Task: estimate the HISS+SOC result for the (001) surface of Sn3AsTe2 [C2/m, No. 12] (thickness t = 6.6 Å) (remark: doubtful: it includes the strain energy of another functional's geometry).
Answer: surface formation energy 0.27 J m-2

Task: estimate the PET-OMat-S (machine-learned potential) result for the (100) surface of BaAl2Te4 [P4/nbm, No. 125] (thickness t = 12.7 Å).
Answer: surface formation energy 0.14 J m-2

Task: estimate the MACE-MPA-0 (machine-learned potential) result for the (100) surface of high-pressure uranyl oxide (thickness t = 10.4 Å).
Answer: surface formation energy 0.65 J m-2

Q: What does HSE06 give for the (11-20) surface of BaSiF6 (barium silicofluoride) [R-3m, No. 166] (thickness t = 10.8 Å)?
A: The surface formation energy is 0.26 J m-2.

Q: What does MS-B86bl give for the (001) surface of Ag2ZnF5 [Cmcm] (15.9 Å film) (remark: doubtful: it includes the strain energy of another functional's geometry)?
A: The surface formation energy is 0.13 J m-2.

Task: estimate the HSE06 result for the (100) surface of Cd2HgS2Se [Cmc21, No. 36] (thickness t = 12.6 Å).
Answer: surface formation energy 0.34 J m-2

Task: estimate the r2SCAN result for the (110) surface of Cs2NaScH6 [Fm-3m] (9.4 Å film).
Answer: surface formation energy 0.33 J m-2

Q: What does vdW-DF2 give for the (100) surface of Zn5STe4 [Imm2, No. 44] (thickness t = 8.4 Å) (remark: doubtful: it includes the strain energy of another functional's geometry)?
A: The surface formation energy is 0.26 J m-2.